Computed values

DFT-r2SCAN predicts that P diffusion along the Σ13 (31-40)[0001] symmetric tilt grain boundary in hcp Ru (remark: this method missed its lab check) has an energy of the substitutional P above the most stable state of P there of 0.00 eV, an energy of the pair of substitutional P and a vacancy on Ru sites above the most stable state of P there of 1.08 eV and an energy of the P interstitial or interstitialcy above the most stable state of P there of 0.81 eV.
RPBE gives intergranular diffusion of P along the Σ5 (310)[001] symmetrical tilt boundary in fcc Rh (remark: the same calculation in r2SCAN missed its lab check) an energy of the substitutional P above the most stable state of P there of 0.41 eV, an energy of the pair of substitutional P and a vacancy on Rh sites above the most stable state of P there of 1.19 eV and an energy of the P interstitial or interstitialcy above the most stable state of P there of 0.00 eV.
RPBE predicts that P diffusion along the Σ3 (111)[1-10] symmetric tilt grain boundary in bcc Mo (remark: the same calculation in r2SCAN missed its lab check) has an energy of the substitutional P above the most stable state of P there of 0.03 eV and an energy of the P interstitial or interstitialcy above the most stable state of P there of 0.00 eV.